At the PBEsol (partly with r2SCAN force constants) + T-matrix and Boltzmann transport level, the point defect Sb_{Zn} in ZnInGaO4 (space group R3m) (ordered structure, charge state +3, phonon-carrier scattering neglected, defect concentration 1×10²⁰ cm⁻³, directionally averaged) (remark: the same calculation in r2SCAN missed its lab check on dopants that give free carriers; the defect's scattering is probably a little low; the real, disordered material conducts heat much less well) shows a lattice thermal conductivity at 300 K (with only the defect's force-constant change) of 18.0 W/(m K).